InTaNi2 [P4/mmm], on the lattice of AlTaNi2 by mBEEF -> density of states within about 0.2 eV of the Fermi level 0.704 states/eV per atom, mean Fermi velocity 4.777 10⁵ m/s
tetragonal Fe6TlSn [P4/mmm, no. 123], spins alternating (100) planes by r²SCAN -> density of states within about 0.2 eV of the Fermi level 0.667 states/eV per atom, largest spin moment on one atom 2.996 μB
B2 VRu [Pm-3m], started as CsCl type by r²SCAN -> density of states within about 0.2 eV of the Fermi level 1.568 states/eV per atom, mean Fermi velocity 3.179 10⁵ m/s, shear modulus (Hill average) 86.77 GPa, Young's modulus (Hill average) 235.4 GPa, elastic constant C11 361.8 GPa, elastic constant C12 228.2 GPa
PdCu2Te6 [P-31m] by r²SCAN -> density of states within about 0.2 eV of the Fermi level 0.507 states/eV per atom
tetragonal PdNi2Zn [P4/mmm, no. 123], on the lattice of PdNi2Al by PBEsol+SOC -> density of states within about 0.2 eV of the Fermi level 1.008 states/eV per atom, largest spin moment on one atom 0.482 μB, largest orbital moment on one atom, in size 0.034 μB
InAl2C [P63/mmc], at 4 GPa by GGA-PBEsol -> density of states within about 0.2 eV of the Fermi level 0.133 states/eV per atom
YNi2C2 [Fddd] by r²SCAN -> density of states within about 0.2 eV of the Fermi level 0.456 states/eV per atom
monoclinic Sc2TaC2 [C2/c, no. 15] by AM05 -> density of states within about 0.2 eV of the Fermi level 0.432 states/eV per atom
α-TiAu by r²SCAN -> density of states within about 0.2 eV of the Fermi level 0.493 states/eV per atom, mean Fermi velocity 4.221 10⁵ m/s
tetragonal CrNi6Al [P4/mmm, no. 123] by AM05 -> density of states within about 0.2 eV of the Fermi level 0.852 states/eV per atom, spin polarisation near the Fermi level 59.48 %, largest spin moment on one atom 1.249 μB
tetragonal CeAgAuGa2 [P4/nmm, no. 129] by PBEsol+SOC -> density of states within about 0.2 eV of the Fermi level 1.962 states/eV per atom, largest spin moment on one atom 0.594 μB, largest orbital moment on one atom, in size 0.662 μB
Hf4Ru3Co [Pmmm], +0.5% biaxial strain in the (001) plane by LDA -> density of states within about 0.2 eV of the Fermi level 0.598 states/eV per atom, largest spin moment on one atom 0.000 μB
rhombohedral Ti3NiTe6 [R-3, no. 148] by HSE -> density of states within about 0.2 eV of the Fermi level 0.384 states/eV per atom
cubic TiRhCoPb [F-43m, no. 216] by EV93 (remark: not the ground state) -> density of states within about 0.2 eV of the Fermi level 0.334 states/eV per atom, mean Fermi velocity 2.110 10⁵ m/s, spin polarisation near the Fermi level 39.71 %, largest spin moment on one atom 1.507 μB
cubic Pd3Sn [Fm-3m, no. 225] by optB88-vdW -> density of states within about 0.2 eV of the Fermi level 0.419 states/eV per atom, mean Fermi velocity 8.349 10⁵ m/s
hexagonal Zr2PbP [P6_3/mmc, no. 194], -1.5% biaxial strain in the (10-10) plane by r²SCAN (remark: doubtful: the average over energy may be far from the value at the Fermi level itself, and can even change the other way) -> density of states within about 0.2 eV of the Fermi level 0.695 states/eV per atom